{"compound": "ordered Ga0.5Al0.5N", "space_group": "R3m", "system": "C_N defect (next to 1 Al and 3 Ga), sublattice concentration 1/16", "method": "PBEsol+D3", "remark": "doubtful: it includes the strain energy of another functional's geometry", "ΔE_sub [eV]": 4.10}
{"compound": "AlTaB", "space_group": "C2/c", "system": "Cl_B defect, sublattice concentration 1/10", "method": "r²SCAN", "ΔE_sub [eV]": 6.18}